{"compound": "melt-quenched amorphous Al₀.₉₅Sr₀.₀₅Ox", "method": "r2SCAN+rVV10", "remark": "a learned potential made the glass", "minimum thermal conductivity κ_min at room temperature from the Cahill model [W/mK]": 1.4, "Cahill-Pohl minimum thermal conductivity at high temperature [W/mK]": 1.9, "longitudinal wave velocity [km/s]": 7.91, "transverse speed of sound [km/s]": 4.36}